Mg₅BaSb₄ in #164 was studied in r²SCAN+rVV10, where its calculated VBM–CBM gap equals 0.7 eV.
BaTiP₂O₈ in #15 was studied in an optimally tuned hybrid with spin-orbit coupling, where its calculated VBM–CBM gap equals 6.1 eV. As measured, BaTiP2O8 (phase not stated) has a band gap of 3.8 eV (298 K).
Within r²SCAN, NbCsB₂O₆ in #31 is found to have a calculated VBM–CBM gap of 3.8 eV.
In2Ge2O7 in Fd-3m was studied in HSE, where its calculated VBM–CBM gap equals 3.1 eV. Measurements on In2Ge2O7 (C2/m) find a band gap of 4.43 eV.
Ca3AgZn in Pmc21 was studied in r²SCAN, where its calculated VBM–CBM gap equals 0.0 eV.
ZrTe₃ (zirconium tritelluride) in #11 was studied in rev-vdW-DF2, where its calculated VBM–CBM gap equals 0.0 eV. When it is measured, the band gap is 0 eV (monoclinic, a metal, no gap).
ZnBaSbF in #129 was studied in r²SCAN (remark: without spin-orbit coupling), where its calculated VBM–CBM gap equals 0.0 eV.
Within r²SCAN, zircon-type lutetium vanadate in #141 is found to have a calculated VBM–CBM gap of 3.3 eV. In experiments on it, the band gap is 3.8 eV (single crystal).
CaCs₂Se₂ in #72 was studied in HSE, where its calculated VBM–CBM gap equals 3.2 eV.
ZrHfSeS₅ in #6 was studied in r²SCAN+rVV10, where its calculated VBM–CBM gap equals 1.3 eV.
OsLa₄Si in #15 was studied in r²SCAN, where its calculated VBM–CBM gap equals 0.0 eV.
Within r²SCAN, A15 Mo3Sn in Pm-3n is found to have a calculated VBM–CBM gap of 0.0 eV.
Within DD-r²SCANH with spin-orbit coupling, Mg₅Te₄S in #119 is found to have a calculated VBM–CBM gap of 3.6 eV.
Within r²SCAN, Rh₂Ca₅ in #15 is found to have a calculated VBM–CBM gap of 0.0 eV.
Nd2Pd2O5 in P42/m was studied in r²SCANh (remark: 4f levels left out), where its calculated VBM–CBM gap equals 2.4 eV.
ZrCu₂Sr₂Se₅ in #12 was studied in HSE, where its calculated VBM–CBM gap equals 0.7 eV.